First-principles data

When aqueous [Mo(NH3)(OH)(H2O)4]²⁺ (octahedral, quartet) is calculated with B3LYP-D4/C-PCM with 12 explicit outer waters, the mean coordination bond length ⟨Mo–NH3⟩ is 2.194 Å, the average Mo–O(hydroxide) bond length is 2.056 Å, the mean Mo–O(water) bond distance is 2.172 Å, the number of H-bonds donated to outer-shell waters is 10 and the number of hydrogen bonds donated to the solute by outer-shell water molecules is 4.